formula; symmetry; case; functional; remark; vertical emission energy if radiative (hole capture at charge -2) [eV]
monoclinic HfO2; P21/c; vanadium (V, which isn't a vacancy) on Hf's site, net spin 2 μB at charge -1 and 3 μB at charge -2; hybrid DFT (HSE06); "the host also self-traps holes; such energies were too low in their lab check"; 3.56